Computed values

crystal, space group, case, functional, result
YScGa, #129, "(100) face, 12.7 Å slab", HSEsol, workfunction 2.9 eV
Fr3K2AgSb2, #166, "Te_Sb, site fraction 1/8", r²SCAN, a-axis lattice constant 6.368 angstrom; cell parameter along the c axis 29.81 angstrom; mean dopant–nearest-neighbour distance 2.758 angstrom; volume change per atom 0.674 %
In3GaP3Sb, #38, "(010) face, 8.4 Å slab", HISS, E_vac − E_CBM 3.9 eV
AlSb, F-43m, "Ta substituting for Al, 1 in 27", r²SCAN, net magnetic moment of the simulation cell (spin only) 2 μB; largest local spin magnetic moment μ_spin 1.277 μB
AuCu4Sn3, #25, "Pt_Au, site fraction 1/4", SOGGA, DOS near EF (about ±0.4 eV) 0.420 states/eV per atom
SrPdAuSi2, #119, "Ga_Si, site fraction 1/10", r²SCAN, a-axis lattice constant 4.394 angstrom; cell parameter along the c axis 9.997 angstrom; ⟨d⟩ from the doped site to its 5 NNs 2.630 angstrom; volume change per atom 1.053 %
Al6As5Sb, #25, "Ge_Al (site 1 of 4), site fraction 1/12", HSE06, substitution energy E_sub 1.9 eV
Hg3Se2Te, #9, "(010) face, 20.0 Å slab", LDA, workfunction 5.3 eV